1. amorphous InGaZnO4 (cooled at 270 K/ps), In atom (bonded to 6 O; 3.99 Å from the defect) at an O vacancy holding one H (charge +1; as H on metal; the missing O was bonded to 1 In, 1 Ga and 2 Zn; nearest metals Zn at 1.6 Å, In at 2.2 Å, Zn at 2.6 Å, Ga at 3.1 Å and In at 3.4 Å): r2SCAN meta-GGA (remark: such values missed their lab check, which had only other elements; a learned potential made the glass; includes a lasting rearrangement of the glass) C_Q (e²qQ/h) of ¹¹⁵In 235 MHz, electric-field-gradient (EFG) asymmetry η 0.55